Within PBE, monoclinic MnCuO2 ([010] axis strained uniaxially by +1.5%) is found to have a computed E_gap of 0.0 eV. Measurements on MoC (phase not stated) find a formation enthalpy of -0.148 eV/atom (298.15 K). MoC (P6_3mc, No. 186) was studied in LDA, where its formation energy from the elements equals 0.1 eV per atom.